Crystal  Symmetry  Functional  Result
BiPbRb  C222_1, #20  r²SCAN  magnetization M 0.00 μB per atom
MnWCl7  C2/m  a test of r2SCAN+rVV10's magnetic order (no splitting calculated)  HSE06 mean altermagnetic band splitting 0.000 eV